DFT (r2SCAN) predicts that tin in an interstitial position in tetragonal Ta₄N₃ [I4/mmm] (vacancy-ordered rock-salt structure) has a partial charge on tin from Bader analysis of -0.70 e, a μ(Sn) of 0 μB, an Ω_rel of 22.6 Å3, a minimum Sn-Ta distance of 2.49 Å and a minimum Sn-N distance of 3.01 Å.